Computed values

PtAu2Ga6 in #71 was studied in r2SCAN meta-GGA, where its bulk modulus K equals 90 GPa.
Fe5Sb(PO4)6 in #1 was studied in r²SCAN+U, where its bulk modulus K equals 141 GPa.